Computed values

polar orthorhombic HfO2 (space group Pca2_1) with 6.25% of the cations replaced by La and 6.25% by Ta, (001) film, 0% biaxial strain, Hf28La2Ta2O64 SQS cell, homogeneous polarization switching via the tetragonal phase by r2SCAN+rVV10 (remark: the tetragonal structure is distorted) -> saddle-point volume per cation site 33.84 Å³, theoretical electronic band gap (at the transition state) 4.30 eV
SiCl4(ads) → SiCl3(ads) + Cl(ads) on MoSi2(112) (tetragonal, Si termination, F precoverage 14.5 nm⁻²), periodic surface cell of 1.24 square nanometres by rev-vdW-DF2 (remark: this method missed its lab check on clean surfaces' barriers; the layer has a lower arrangement that the search missed; the saddle has no imaginary mode on a rigid slab; the surface itself rearranges; may include a further rebuilding of the surface; the saddle is mainly another motion than the bond's breaking) -> E_a,app (from the gas-phase reactant) 2.80 eV, ΔΔE_TS (covered − clean, each vs. gas phase) 2.39 eV